Calculated properties

Fm-3m Au (111)/P2/c ScTaO4 (110), fit 2 | r²SCAN+rVV10 (remark: this method failed a lab check: work of separation) | work of separation 0.643 J m⁻²
P6_3mc KSnAs (10-10)/Pnma LaYO3 (001) | r²SCAN+rVV10 | work of separation 0.977 J m⁻² | shortest nearest-neighbor distance across the interface 2.11 Å | interface dipole (ID) 0.0879 eV
Cmcm TaB (010)/Ccce AuSn4 (010) | r²SCAN+rVV10 | work of separation 3.19 J m⁻² | shortest nearest-neighbor distance across the interface 2.70 Å | contact potential difference Φ(film) − Φ(substrate) -0.175 eV
Fm-3m LaSe(100) on P63/mcm Ta5N6(0001) | r²SCAN+rVV10 | work of separation 1.69 J m⁻² | shortest nearest-neighbor distance across the interface 2.53 Å | contact potential difference Φ(film) − Φ(substrate) -1.70 eV
Pm-3m SrZrO3 (110)/Pnma SnS (100) | r²SCAN+rVV10 | work of separation 0.504 J m⁻² | shortest nearest-neighbor distance across the interface 2.29 Å | interface dipole (ID) -0.246 eV
Pnma SnSe(100) on Pnma SnS(100) | r²SCAN+rVV10 | work of separation 0.561 J m⁻² | shortest nearest-neighbor distance across the interface 3.46 Å | interface dipole (ID) -0.0353 eV
I4/mcm Hf2Ge (101)/Pnnm NiSb2 (010) | r²SCAN+rVV10 | work of separation 2.02 J m⁻² | shortest nearest-neighbor distance across the interface 2.78 Å | contact potential difference Φ(film) − Φ(substrate) -1.09 eV
I-43m Ca4Al6O13(100) on Fm-3m MgO(100) | r²SCAN+rVV10 | work of separation 0.759 J m⁻² | shortest nearest-neighbor distance across the interface 1.83 Å | interface dipole (ID) -0.970 eV